| compound | case | functional | remark | result |
|---|---|---|---|---|
| an extra Rh atom in hydrogenated amorphous silicon, with 10% H | charge -1, Fermi level at mid-gap, mean over cells' lowest sites | PBEsol on r²SCAN geometries | not checked against measurements; a learned potential made the glass; the glass settled further in some cells; this method may prefer other sites | solution energy referenced to bulk Rh -1.42 eV; solution energy referenced to the isolated Rh atom -8.10 eV |
| surface-hydroxylated α-Al2O3(0001) with bridge-bonded OH at an areal density of 15.3 nm⁻² | band of the antisymmetric Al-C stretch of CH3 bonded to Al (one mode per cell) at the reacting site after the step O-SiMe3* + AlMe3 → O-AlMe2* + SiMe4 (earlier: SiMe3(NMe2) binds at O-H and loses NMe2 as HNMe2), cell covering 1.4 square nanometres | rev-vdW-DF2 | not checked against measurements; the product may have lower forms; less sure, as it couples to atoms that were held | infrared intensity I⊥ (per cell, field perpendicular to the surface plane) 0.5 km/mol |